DFT results

- Ti6ZnTe2 (titanium zinc telluride) in P-62m, No. 189: PET-MAD-S 1.6 (machine-learned potential) (remark: without LO-TO splitting) highest zone-center phonon frequency 311 cm-1
- La6 S2 Sb1 Te3 in C2/m, No. 12: DFT (PBEsol) (remark: without LO-TO splitting) highest zone-center phonon frequency 246 cm-1
- Pd4Ag5 in I4/mmm: DFT (PBEsol) (remark: without LO-TO splitting) highest zone-center phonon frequency 181 cm-1
- BaScAuSe3 (barium scandium gold selenide) in P21/m, No. 11: PET-MAD-S 1.6 (machine-learned potential) (remark: without LO-TO splitting) highest zone-center phonon frequency 250 cm-1